Computed values

compound & space group & system & functional & remark & result \\
\hline
Cu & Fm-3m & free-standing 0.61 nm diameter [100] nanowire, 9 atoms per repeat & PBEsol on rescaled r2SCAN geometries & this method missed its lab check on elements' work functions & WF 4.38 eV \\
adsorbed layer of B atoms on Ru(10-15) & - & slab area 1.35 × 10⁻¹⁴ cm² per cell & rev-vdW-DF2 & the surface itself rearranges; may be far too high, as forms that rebuild the surface were set aside & work function Φ at 17.7 nm⁻² 5.23 eV; average Bader charge per adsorbate at a coverage of 17.7 nm⁻² -0.07 e; work function Φ at 20.7 nm⁻² 5.42 eV; average Bader charge per adsorbate at a coverage of 20.7 nm⁻² -0.07 e \\
layer of atomic oxygen adsorbed on the silicon-terminated (10-11) face of hexagonal MoSi$_2$ & - & slab area 1.07 × 10⁻¹⁴ cm² per cell & rev-vdW-DF2 & the surface itself rearranges; at best metastable in rev-vdW-DF2; lies above a mixture of thinner and denser layers in rev-vdW-DF2; may be far too high, as forms that rebuild the surface were set aside & work function Φ at 16.9 nm⁻² 5.87 eV; average Bader charge per adsorbate at a coverage of 16.9 nm⁻² -1.52 e \\
Mo & Im-3m & free-standing 1.78 nm thick (110) film, 8 atomic layers, with 7.1 H atoms/nm² adsorbed in an ordered layer on the top face & DFT-r2SCAN & this method missed its lab check on elements' work functions & average work function of the top and bottom surfaces 4.57 eV \\
an adlayer of CH3C on Al/Co-terminated CoAl(110) & - & 0.91 nm² cell & rev-vdW-DF2 & - & work function Φ at 1.1 nm⁻² 4.58 eV; average Bader charge per adsorbate at a coverage of 1.1 nm⁻² -0.72 e; work function Φ at 2.2 nm⁻² 4.21 eV; average Bader charge per adsorbate at a coverage of 2.2 nm⁻² -0.73 e; work function Φ at 3.3 nm⁻² 3.92 eV; average Bader charge per adsorbate at a coverage of 3.3 nm⁻² -0.73 e \\
single copper atom on free-standing graphene with a triple vacancy & - & adatom at its adsorption site, supercell with 69 sheet atoms & r2SCAN+rVV10 & - & work function on the side with the atom 4.47 eV \\
layer of O adatoms on the Si-terminated HfSi(210) surface (b < c < a setting) & - & slab area 1.07 × 10⁻¹⁴ cm² per cell & rev-vdW-DF2 & - & work function Φ at 0.9 nm⁻² 4.45 eV; average Bader charge per adsorbate at a coverage of 0.9 nm⁻² -1.46 e; work function Φ at 3.7 nm⁻² 4.56 eV; average Bader charge per adsorbate at a coverage of 3.7 nm⁻² -1.45 e; work function Φ at 5.6 nm⁻² 4.84 eV; average Bader charge per adsorbate at a coverage of 5.6 nm⁻² -1.44 e \\
NO(ads) on Ir(111) & - & slab area 1.03 × 10⁻¹⁴ cm² per cell & rev-vdW-DF2 & - & work function Φ at 7.8 nm⁻² 5.64 eV; average Bader charge per adsorbate at a coverage of 7.8 nm⁻² -0.37 e; work function Φ at 9.7 nm⁻² 5.86 eV; average Bader charge per adsorbate at a coverage of 9.7 nm⁻² -0.38 e; work function Φ at 11.6 nm⁻² 6.08 eV; average Bader charge per adsorbate at a coverage of 11.6 nm⁻² -0.39 e \\